Simulation summary

Q: What does r2SCAN give for 15R-SiC (-0.8% isotropic strain within the (11-20) plane)?
A: The strain energy is 2.405 meV per atom and the average of the two in-plane principal stresses (tension taken as positive) is -4.710 GPa.

Task: estimate the PET-OMat-S (machine-learned potential) result for Cd2HgZnS4 (cadmium mercury zinc sulfide) (R3m, no. 160) (uniaxially strained by +2% along [1-100]).
Answer: strain energy 1.587 meV per atom and stress along the uniaxial loading direction (positive for tension) 1.036 GPa

Q: What does PET-OMat-S (machine-learned potential) give for anti-CdI2-type Ti2O (+3% shear, axes [11-20] and [1-100])?
A: The strain energy is 3.544 meV per atom and the τ is 3.238 GPa.

Task: estimate the PBEsol result for GaN (gallium nitride) (+1.5% shear, axes [0001] and [1-100]).
Answer: strain energy 0.732 meV per atom and τ 1.366 GPa

Task: estimate the rVV10 result for AlGaSnI6 (aluminum gallium tin iodide) (R3, no. 146) (uniaxially strained by +1% along [1-100]).
Answer: strain energy 0.231 meV per atom and stress along the uniaxial loading direction (positive for tension) 0.172 GPa

Q: What does PET-OMat-S (machine-learned potential) give for rock-salt ZrN (Fm-3m) (+3% biaxial strain in the (111) plane)?
A: The strain energy is 25.69 meV per atom and the average of the two in-plane principal stresses (tension taken as positive) is 11.27 GPa.

Q: What does PBEsol give for Cs1 F6 Rb1 Te1 (P3, no. 143) (-1% isotropic strain within the (0001) plane)?
A: The strain energy is 0.429 meV per atom and the average of the two in-plane principal stresses (tension taken as positive) is -0.360 GPa.

Q: What does vdW-DF2 give for antiperovskite Sr3PbO ((110) plane strained biaxially by +2%, remaining dimensions unchanged)?
A: The strain energy is 6.747 meV per atom and the average of the two in-plane principal stresses (tension taken as positive) is 1.823 GPa.